According to r2SCAN, Sr on AlSb(110) has an areal energy density of the interface of -1.93 J/m^2.

According to r2SCAN+rVV10 with HSE06 band edges, cubic ZrO2(111) with a ZnO(0001)A overlayer, fit 2 has a barrier height for holes going from ZnO to ZrO2 of 1.11 eV and a barrier height for electrons going from ZrO2 to ZnO of -1.37 eV.

At the r2SCAN+rVV10 level, a LaSn3(110)/Mo(110) stack shows a work of separation of 2.73 J/m^2, a shortest interatomic distance across the interface of 2.70 Å and a Φ(LaSn3) − Φ(Mo) of -0.367 eV.

At the r2SCAN+rVV10 level, a Na2O(110)/Cu3TaS4(110) stack shows a work of separation of 1.07 J/m^2, a shortest interatomic distance across the interface of 1.80 Å and an interfacial dipole of -3.06 eV.

According to r2SCAN+rVV10 with HSE06 band edges, PdTe2(0001) on ZrCl2(0001) (remark: this method failed a lab check: a barrier's change between two metals on one substrate) has an n-type barrier height of 1.17 eV and a p-type barrier height of 0.197 eV.

According to HSE06+SOC, the GaSb/AlSb0.5As0.5 heterojunction, coherently strained to (001)-oriented GaSb has a barrier height for electrons going from GaSb to AlSb0.5As0.5 of 0.116 eV, a barrier height for holes going from GaSb to AlSb0.5As0.5 of 0.614 eV, a calculated energy gap of GaSb of 0.589 eV and a calculated energy gap of AlSb0.5As0.5 of 1.32 eV.

According to r2SCAN+rVV10, a MoSi2(110)/B6O(0001) stack, fit 3 has a shortest interatomic distance across the interface of 2.03 Å and an interfacial dipole of -0.776 eV.

At the r2SCAN+rVV10 level, a trigonal SiO2(10-10)/MgSb2O6(101) stack shows a work of separation of 3.30 J/m^2, a shortest interatomic distance across the interface of 1.63 Å and an interfacial dipole of 2.66 eV.

At the r2SCAN+rVV10 level, a TiC(100)/BaSnO3(110) stack, fit 4 shows a shortest interatomic distance across the interface of 1.41 Å and an interfacial dipole of -0.129 eV.

At the r2SCAN+rVV10 level, I-42d CuGaSe2(110) on F-43m BeTe(110) shows a work of separation of 1.16 J/m^2, a shortest interatomic distance across the interface of 2.21 Å and an interfacial dipole of 0.0608 eV.

At the r2SCAN+rVV10 with HSE06 band edges level, CaCrO4(100) with an YVO4(100) overlayer shows a barrier height for holes going from YVO4 to CaCrO4 of 0.350 eV and a barrier height for electrons going from CaCrO4 to YVO4 of 1.24 eV.

According to r2SCAN+rVV10, Cmc21 Mg2PN3(100) on Cmc21 Zn2PN3(100) has a work of separation of 3.36 J/m^2, a shortest interatomic distance across the interface of 2.02 Å and an interfacial dipole of -1.87 eV.

At the r2SCAN+rVV10 level, Fm-3m Cu(110) on P63/mmc Mg3BN3(10-12) (remark: this method failed a lab check: work of separation) shows a work of separation of 1.58 J/m^2.

According to r2SCAN, Ir on ZnS(001) has an areal energy density of the interface of 2.02 J/m^2.

At the r2SCAN+rVV10 level, a MgCl2(0001)/YCuO2(11-20) stack shows a work of separation of 0.293 J/m^2, a shortest interatomic distance across the interface of 3.04 Å and an interfacial dipole of -0.454 eV.

At the r2SCAN+rVV10 with HSE06 band edges level, BeS(110) with a GaAs(110) overlayer shows a barrier height for holes going from GaAs to BeS of 2.04 eV and a barrier height for electrons going from BeS to GaAs of -0.735 eV.